PBEsol gives orthorhombic ScInN₂ [Pmm2] (superlattice, 3/3 stacking) an electron effective mass of 0.25 m0.
HSE06 predicts that monoclinic Al₂Ga₂Se₃STe₂ [Cm] (superlattice, 1/1 stacking) has a V/N of 28 Å3/atom.
PBEsol gives tetragonal Ti₆TlInN₂ [P4/mmm] (superlattice, 2/2 stacking) a density of states N(E) averaged over approximately EF ± 0.4 eV of 1.091 states/eV per atom.
HSE06 predicts that TaTiSi [P4/nbm] (2 + 2 superlattice) has a density of states N(E) averaged over approximately EF ± 0.4 eV of 0.421 states/eV per atom.
RPA@r2SCAN gives cubic Sc₂RuCu [Fm3̄m] a formation energy of -0.5 eV atom⁻¹.
MVS gives tetragonal Ca₂CuZn₄Ge₃ [P4̄m2] a density of states N(E) averaged over approximately EF ± 0.4 eV of 0.242 states/eV per atom.
MACE-MPA-0 (machine-learned potential) gives V2Ru2CoNiPt2 [Pmmm] (1 + 1 superlattice) a formation energy of -0.3 eV atom⁻¹.
WC gives rhombohedral Hf₂Au₂InGa [R3m] (superlattice, 1/1 stacking) an electron effective mass of 0.32 m0.
PBEsol gives tetragonal CeSeBr [P4/nmm] a formation energy of -1.7 eV atom⁻¹.
r²SCAN gives Sc4Ru2LiCu [P4/mmm] (1 + 1 superlattice) a formation energy of -0.4 eV atom⁻¹.
HSE06 predicts that cubic Pd₂AuSn [Fm3̄m] (remark: doubtful: it includes the strain energy of another functional's geometry) has a formation energy of -0.5 eV atom⁻¹.
TASK predicts that rhombohedral Nb₄C₃ [R3̄m] has a density of states N(E) averaged over approximately EF ± 0.4 eV of 0.293 states/eV per atom.
PBEsol gives monoclinic Ru₄SiGe [P2₁/c] (superlattice, 2/2 stacking) a formation energy of -0.3 eV atom⁻¹.
SG4 predicts that tetragonal Ba₄PbP [P4/mmm] has a density of states N(E) averaged over approximately EF ± 0.4 eV of 0.592 states/eV per atom.
LDA predicts that CuInBr4 [I-4] has a theoretical energy gap of 1.2 eV.
PET-OMat-S (machine-learned potential) gives trigonal NbMoCN [P3̄m1] (superlattice, 2/2 stacking) a formation energy of -0.5 eV atom⁻¹.
HSE06 predicts that CoSn2 [I4/mcm] has a formation energy of 0.2 eV atom⁻¹.
rigid-ion Morse (force field) gives orthorhombic SrLiCuO₂ [Imma] (superlattice, 1/1 stacking) (remark: doubtful: it relaxed to a cell whose proportions differ from the given one's by over 8%) a V/N of 14 Å3/atom.
r²SCAN predicts that orthorhombic BaSrAg₄Pd₂ [Amm2] (superlattice, 1/1 stacking) has an average distance from Sr to its 13 nearest neighbors of 3.379 angstrom.
MS1 predicts that rhombohedral Pb₂CdHgS₃Se [R3m] (superlattice, 2/2 stacking) (remark: doubtful: it includes the strain energy of another functional's geometry) has a formation energy of -0.3 eV atom⁻¹.
r²SCAN gives orthorhombic IrIn₂Sn₂ [Aea2] (superlattice, 1/1 stacking) (remark: doubtful) a density of states N(E) averaged over approximately EF ± 0.4 eV of 0.371 states/eV per atom.
r²SCAN gives tetragonal Mn₂Fe₄SiGe [P4/mmm] (superlattice, 1/1 stacking) (remark: doubtful) a V/N of 12 Å3/atom.
MACE-MPA-0 (machine-learned potential) gives monoclinic Ag₂Zn₂InGa [Pm] (remark: doubtful: it relaxed to a cell whose proportions differ from the given one's by over 8%) a bulk modulus of 60 GPa.
r²SCAN gives orthorhombic CsAg₂IBrCl [Amm2] (superlattice, 1/1 stacking) an average distance from I to its 2 nearest neighbors of 2.763 angstrom.
PET-OMat-S (machine-learned potential) predicts that HfCu3 [Pm-3m] has a V/N of 15 Å3/atom.
rMS-RPBEl gives CaIrPtSiGe [Pmm2] (1 + 1 superlattice) a density of states N(E) averaged over approximately EF ± 0.4 eV of 0.349 states/eV per atom.
r²SCAN gives rhombohedral CdHgSeS [R3̄m] (superlattice, 2/2 stacking) a density of states N(E) averaged over approximately EF ± 0.4 eV of 0.349 states/eV per atom.
rMS-RPBEl gives tetragonal HfCrCu₆ [P4/mmm] (superlattice, 1/1 stacking) a V/N of 14 Å3/atom.
GW (G0W0@HSE06) predicts that 3C-germanium carbide has a theoretical energy gap of 2.5 eV.
SevenNet-0 (machine-learned potential) gives orthorhombic Sc₃SiS₂ [Immm] a V/N of 19 Å3/atom.
In the lab, KNbO3 (Amm2) shows a refractive index of 2.33 (at 633 nm). r²SCAN predicts that tetragonal perovskite potassium niobate has a reflectance at 589 nm of 17.47 %, a n(589 nm) of 2.436, an absorption index k at 589 nm of 0.000, a n(193 nm) of 0.831 and an absorption index k at 193 nm of 0.806.
WC gives NiAs-type IrSn a density of states N(E) averaged over approximately EF ± 0.4 eV of 0.443 states/eV per atom.